Simulation summary

HSE06-D3(BJ)//r2SCAN+rVV10 gives an inhibitor layer of dichlorodimethylsilane (bound by SiMe2Cl2 + H* → SiC2H6Cl* + HCl) on amorphous HfO2 with 6.7 OH per nm² (1.19 nm² cell) (remark: r2SCAN+rVV10 missed its lab check on layers' densities and losses; one patch of a glass that a learned potential made) a reaction energy per added molecule (from 0 to 0.8 per nm²) of -0.73 eV. r2SCAN+rVV10 predicts that the reaction [C5H4N]* + Mo(CO)6 → [C5H4N]Mo(CO)5* + CO at a full inhibitor layer of pyridine (bound by pyridine → C5H4N* + ½ H2; 4.5 per nm²) on clean TiN (100) facet (surface cell area 1.78 nm²) (remark: not checked against measurements; from a constrained structure, not a true saddle; its electronic state is in doubt) has an activation barrier (from the adsorbed state) of 5.39 eV. transition-state theory on r2SCAN+rVV10 predicts that the reaction Ru(tmm)(CO)3 → Ru(tmm)(CO)2* + CO* (Ru(tmm)(CO)3 = tricarbonyl(trimethylenemethane)ruthenium) on clean (110) surface of copper (1.08 nm² slab cell, gas phase at 10 Pa) (remark: this method missed its lab check on sticking probabilities; a higher saddle may lie on the way; the adsorbed molecule has a nearly broken bond; with estimated vibrations) has a log10 of the prefactor of the reaction from the adsorbed state in s⁻¹ (250 °C) of 13.7 and a log10 of the rate constant of the reaction from the adsorbed state in s⁻¹ (250 °C) of 5.6. r2SCAN+rVV10 gives an inhibitor layer of butanethiol (bound by BuSH → C4H9S* + ½ H2) on Ru(0001) precovered with one monolayer of H in threefold fcc hollows (1.57 nm² supercell, coverage of 0.6 molecules/nm²) (remark: this layer may not form) a fraction of the surface covered by the molecules' van der Waals spheres of 0.20, a diameter of the widest opening of 9.5 Å and a mean height of the molecules' top atoms above the surface of 5.7 Å. optB88-vdW//r2SCAN+rVV10 predicts that tricarbonyl(trimethylenemethane)ruthenium adsorbed on a full inhibitor layer of (dimethylamino)dimethyl(octyl)silane (bound by SiMe2(nOct)(NMe2) + H* → SiC10H23* + C2H7N; 2.8 per nm²), less one molecule per cell, on amorphous SiO2 with 4.1 OH/nm² (surface cell area 1.45 nm²) (remark: not checked against measurements; one patch of a glass that a learned potential made; the reference layer relaxed to a lower form; the slab has a lower form) has a molecular adsorption energy (negative if bound) of -0.95 eV. r2SCAN+rVV10 gives the reaction HfCp2Cl2 → Hf(C5H5)2Cl* + Cl* (HfCp2Cl2 = dichlorobis(cyclopentadienyl)hafnium) at a full inhibitor layer of butanethiol (bound by BuSH → C4H9S* + ½ H2; 6.1 per nm²), less one molecule per cell, on bare W(110) (1.48 nm² cell) (remark: not checked against measurements; a product has no bond to the surface, and might desorb; the reference layer relaxed to a lower form) a reaction energy (from the separated reactants to the adsorbed products) of 0.54 eV.